DFT results

| Crystal | Symmetry | Method | ν_H | Longitudinal sound velocity v_l (polycrystalline) [km s⁻¹] | Transverse acoustic velocity v_T in polycrystalline form [km s⁻¹] | Elastic Debye temperature θ_D [K] |
|---|---|---|---|---|---|---|
| TiNbWCu | Pmmm | PBEsol | 0.337 | 5.218 | 2.585 | 348.6 |